Computed values

[HSE06] BaCuAuP4 [Fdd2]: calculated band gap = 0.75 eV
[PBEsol] BSe, Ga substituting for B in a sheet, 1 in 32: IP = 5.66 eV
[HSE06] RbAlC2O6 [R-3], Ge atom occupying an Al lattice site, 1/4 substitution (remark: doubtful: it includes the strain energy of another functional's geometry): energy of substitution = 6.27 eV
[r2SCAN] La3IrIn3Sn2 [P-62m], Y substituting for La, 16.7% Y: near-Fermi-level density of states (DOS, window half-width ≈ 0.4 eV) = 0.364 states/eV per atom
[rVV10] Li2PdI6 [P-31m], two-dimensional structure, 1L: formation enthalpy = -0.88 eV/atom
[HSE06] Sc2TiB6 [P6/mmm], (10-10) surface, 13.9 Å film: work function = 3.61 eV
[r2SCAN] LaRhGa4Si2 [P4/mmm]: near-Fermi-level density of states (DOS, window half-width ≈ 0.4 eV) = 0.343 states/eV per atom, Voigt–Reuss–Hill shear modulus = 37.25 GPa, E_VRH = 99.43 GPa, elastic modulus C11 = 142.8 GPa, elastic modulus C12 = 77.58 GPa, elastic modulus C13 = 78.02 GPa
[SevenNet-l3i5 (machine-learned potential)] AuAsTe [Pnma]: atomic volume = 29.4 Å3/atom
[SevenNet-0 (machine-learned potential)] Ca2Ag2CuNi7 [Pm]: transverse wave speed c_T in a polycrystalline solid = 2.329 km/s, Debye temperature derived from elastic moduli = 319.9 K
[r2SCAN] HgSb2, (110) film, about 10 Å thick: calculated band gap = 0.00 eV
[PET-MAD-S 1.6 (machine-learned potential)] CaMgGa2 [P4/mmm], Ag substituting for Mg, 1 in 8: energy of substitution = 0.43 eV
[r2SCAN+SOC] (100)-oriented Rh2ZnIn2 surface [P4/mbm], thickness t = 13.0 Å: work function = 4.28 eV
[HISS] Mg4Pt2AgPd5 [C2/m] (remark: doubtful: it includes the strain energy of another functional's geometry): ΔE_mix vs. Cmmm Mg2PtPd3 and Cmmm Mg2PtAg3 = -15.82 meV atom⁻¹
[PBEsol] (010)-oriented Hg3Se2Te surface [Cc], thickness t = 20.0 Å: work function = 5.03 eV
[LDA] arsenic telluride, neutral missing As atom in a sheet, As-rich limit, 35-atom supercell (remark: doubtful: it includes the strain energy of another functional's geometry): E_f = 1.94 eV
[PBEsol] Sc4Ru3Ga [R-3m], (10-10) surface, 3.9 Å film: work function = 3.16 eV